DFT results

With TASK, we obtain for V_O defect in the interface region of a-Al₂O₃ on a-In₃GaZn₂O₈ (z = 0.4 Å into amorphous Al₂O₃, with z = 0 at interface 2) (remark: one site in one model; shallow levels aren't counted; a nearby site is lower; a lower state of another sort isn't counted; includes a wider rearrangement of the stack; a lower structure may be missing) a stable charge with the Fermi level at the VBM of amorphous In3GaZn2O8 of 2 e and a stable charge with the Fermi level at the CBM of amorphous In3GaZn2O8 of 0.00 e.